amorphous InGaZnO4 of low density (5.53 g/cm³), Ga atom (neighbours O at 1.78, 1.89 and 1.90 Å; H at 1.58 Å; nearest metal Zn at 3.07 Å; 1.58 Å from the defect) at an O vacancy holding one H (charge -1; as H on metal; the missing O was bonded to 1 In, 2 Ga and 1 Zn; nearest metals Ga at 1.8 Å, In at 2.5 Å, Ga at 2.5 Å, Zn at 2.7 Å and Zn at 2.9 Å) by HSE06 ΔSCF on r2SCAN geometries (remark: not checked against measurements; a learned potential made the glass; it may ionize in a larger cell; metals trap two of the electrons, and in HSE06 such forms are almost never as stable as charge +1; includes a lasting rearrangement of the glass; without the cell's charged background, about 0.2 eV higher per unit of positive charge) => core-level Ga 2p binding-energy shift (relative to its element's mean in the defect-free film) -0.37 eV